Task: estimate the r2SCAN+rVV10 result for K₂HgPaI₆ (R3).
Answer: magnetic moment on the protactinium atom 1.04 μ_B

Q: What does r²SCAN give for EuPd2(SO4)4 (C2/m)?
A: The magnetic moment on the europium atom is 6.13 μ_B.

Q: What does r²SCAN give for Ni₂RuRh₅ (I4/mmm)?
A: The magnetic moment on the nickel atom is 1.02 μ_B and the magnetic moment on the ruthenium atom is 1.21 μ_B.

Q: What does r²SCAN give for NiTi₃S₆ (P3̄1c)?
A: The magnetic moment on the nickel atom is 0.94 μ_B and the magnetic moment on the sulfur atom is 0.05 μ_B.

Q: What does r2SCAN+U give for MnCr₃(PO₄)₄ (Pm)?
A: The magnetic moment on the manganese atom is 3.29 μ_B.

Task: estimate the r²SCAN result for YSc₂AgN (P4/mmm).
Answer: magnetic moment on the yttrium atom 0.08 μ_B, magnetic moment on the scandium atom 0.12 μ_B and magnetic moment on the silver atom 0.07 μ_B

Task: estimate the r²SCAN result for YTiMnSi₂ (I4̄m2).
Answer: magnetic moment on the yttrium atom -0.10 μ_B, magnetic moment on the titanium atom -0.72 μ_B, magnetic moment on the manganese atom 3.00 μ_B and magnetic moment on the silicon atom -0.04 μ_B

Q: What does r²SCAN give for Sr₄GeSb (C2/c)?
A: The magnetic moment on the antimony atom is 0.03 μ_B.

Task: estimate the r2SCAN+rVV10 result for Rb₂NaPuBr₆ (P2₁/c).
Answer: magnetic moment on the plutonium atom 4.80 μ_B

Q: What does r²SCAN give for Ba6Ag3Zn (P21/m)?
A: The magnetic moment on the zinc atom is -0.07 μ_B.

Q: What does r2SCAN+U give for TlSn₂MoF₈ (P1̄)?
A: The magnetic moment on the molybdenum atom is 1.76 μ_B.

Q: What does r2SCAN+rVV10 give for K₂TlGdI₆ (C2)?
A: The magnetic moment on the gadolinium atom is 7.01 μ_B.

Task: estimate the r2SCAN+rVV10 result for CsPu₂Cl₆ (C2/m).
Answer: magnetic moment on the plutonium atom 5.09 μ_B

Q: What does r2SCAN+rVV10 give for NiInTe₂ (I4̄2d)?
A: The magnetic moment on the nickel atom is 0.47 μ_B.

Q: What does r²SCAN give for YCrFe11 (Imm2)?
A: The magnetic moment on the yttrium atom is -0.36 μ_B and the magnetic moment on the chromium atom is -2.97 μ_B.

Q: What does r²SCAN give for ThTcAsN (P4/nmm)?
A: The magnetic moment on the technetium atom is 0.76 μ_B and the magnetic moment on the arsenic atom is -0.05 μ_B.